Simulation summary

We ran LDA on the (010) surface of Cu2ZnSnSeTe3 (space group Cm) (4.2 Å film) and found that its electron affinity is 4.68 eV.
We ran PBEsol on the (0 0 1) facet of perovskite O3VYb (10.3 Å thick film) and found that its surface energy per unit area is 1.44 J/m^2.